With HSE12s, we obtain for Ge_Al (site 1 of 3) in WAl5 (P6_322) (1 out of 40) a DOS within ~0.4 eV of EF of 0.168 states/eV per atom.

With HSE, we obtain for Ba2LaCu3O7 (P4mm) a DOS within ~0.4 eV of EF of 0.260 states/eV per atom.

Calculations on Ti10Zn8AlGa (I4/mmm) with r2SCAN+D3(BJ) yield a DOS within ~0.4 eV of EF of 0.898 states/eV per atom.

Calculations on AuCu6Sn5 (P-6m2) with optB88-vdW yield a DOS within ~0.4 eV of EF of 0.369 states/eV per atom.

With GGA-PBEsol, we obtain for A15 Nb3Si a DOS within ~0.4 eV of EF of 1.078 states/eV per atom.

With BEEF-vdW, we obtain for Cr_V in Ta2VSi2 (P4/mbm) (1 out of 6) (remark: doubtful) a DOS within ~0.4 eV of EF of 0.626 states/eV per atom, a spin polarization near EF of 2.62 %, a total spin magnetic moment of the cell of 2.345 μB and a maximum site-projected spin moment of 1.831 μB.

With HSE12, we obtain for In_Sn in YRh2Sn (P6_3/mmc) (1 out of 8) a DOS within ~0.4 eV of EF of 0.447 states/eV per atom.

With r2SCAN+SOC, we obtain for Rh_Al in Ti2AlN MAX phase (with 25% rhodium) a DOS within ~0.4 eV of EF of 0.494 states/eV per atom.

Calculations on neutral V_Ga in Ag2GaGeTe4 (I-4) (32-atom supercell) with LDA yield a DOS within ~0.4 eV of EF of 0.276 states/eV per atom.

Calculations on neutral Ni_Ti in TiNi4Au (F-43m) (24-atom supercell) with r2SCAN+rVV10 yield a DOS within ~0.4 eV of EF of 0.858 states/eV per atom, a spin polarization near EF of -35.40 %, a total spin magnetic moment of the cell of 5.793 μB and a maximum site-projected spin moment of 0.830 μB.

With r²SCAN, we obtain for MnFe5GeGa (Amm2) a DOS within ~0.4 eV of EF of 0.593 states/eV per atom, a spin polarization near EF of -30.53 % and a maximum site-projected spin moment of 2.812 μB.

With r2SCAN+SOC, we obtain for Se_N (5-fold site) in Ta4N5 (I4/m) (1 out of 20) a DOS within ~0.4 eV of EF of 0.190 states/eV per atom.

With SCAN+rVV10, we obtain for Bi_Zr (site 1 of 4) in HfZr4Se7Te3 (P3m1) (with 25% bismuth) a DOS within ~0.4 eV of EF of 0.252 states/eV per atom.

With GGA-PBEsol, we obtain for C_N in Ti3TaN (Pm-3m) (1 out of 8) a DOS within ~0.4 eV of EF of 0.676 states/eV per atom.

With MS0, we obtain for Sn_Si in CaZnSi (P6_3/mmc) (with 25% tin) a DOS within ~0.4 eV of EF of 0.266 states/eV per atom.

Calculations on Cd_Ag in AgCuZnGeTe4 (I-4) (with 20% cadmium) with HSE yield a DOS within ~0.4 eV of EF of 0.148 states/eV per atom.

Calculations on Ca8As5S (I-4) with SOGGA yield a DOS within ~0.4 eV of EF of 0.479 states/eV per atom.

Calculations on P_Te in TiTe (titanium monotelluride) (Pnma) (1 out of 16) with GGA-PBEsol yield a DOS within ~0.4 eV of EF of 0.746 states/eV per atom.

Calculations on CoNiSi (Pnma) with WC yield a DOS within ~0.4 eV of EF of 0.792 states/eV per atom.

With LDA, we obtain for ordered Si0.5Ge0.25Sn0.25 (Pmm2) a DOS within ~0.4 eV of EF of 0.123 states/eV per atom.

With HISS, we obtain for Sr5InGa5 (P-6m2) a DOS within ~0.4 eV of EF of 0.449 states/eV per atom.

With LDA, we obtain for a neutral Ag vacancy in NiAgS4 (P2/c) (24-atom cell) a DOS within ~0.4 eV of EF of 0.577 states/eV per atom.

Calculations on neutral V_Mg (site 2 of 5) in Mg14AgIn (P4/mmm) (32-atom supercell) with r2SCAN+rVV10 yield a DOS within ~0.4 eV of EF of 0.414 states/eV per atom.

Calculations on W substituting for Si in Nb5Si3 (P63/mcm) (1 in 12) with r²SCAN yield a DOS within ~0.4 eV of EF of 0.616 states/eV per atom.

Calculations on Pd_Si in Cr3Si-type trimolybdenum silicide (with 12.5% palladium) with HSEsol yield a DOS within ~0.4 eV of EF of 0.374 states/eV per atom.

Calculations on AlB2NSb2 (Cm) with r²SCAN (remark: doubtful: the average over energy may be far from the value at the Fermi level itself, and can even change the other way) yield a DOS within ~0.4 eV of EF of 0.065 states/eV per atom.

Calculations on a neutral Sn-on-Te antisite (site 1 of 2) in La6Sn2Te3S (P-1) (36-atom cell) with r²SCAN yield a DOS within ~0.4 eV of EF of 0.339 states/eV per atom.

Calculations on Ga_Si (4-fold site) in La2AuCu4Si3 (C222) (1 out of 9) with r²SCAN yield a DOS within ~0.4 eV of EF of 0.411 states/eV per atom.

Calculations on Hf_Li in LiZr3 (I4/mmm) (1 out of 8) with r2SCAN+SOC yield a DOS within ~0.4 eV of EF of 1.049 states/eV per atom.

Calculations on a neutral Pd-on-Bi antisite (site 2 of 2) in CrPd12Bi3 (P4/mmm) (32-atom cell) with GGA-PBEsol yield a DOS within ~0.4 eV of EF of 0.806 states/eV per atom, a spin polarization near EF of 28.29 %, a total spin magnetic moment of the cell of 6.186 μB and a maximum site-projected spin moment of 3.065 μB.

Calculations on EuGe2-type barium disilicide with rev-vdW-DF2 yield a DOS within ~0.4 eV of EF of 0.264 states/eV per atom.

Calculations on neutral Cu_Al in PtNi2CuAl4 (Pmmm) (32-atom supercell) with GGA-PBEsol yield a DOS within ~0.4 eV of EF of 0.358 states/eV per atom.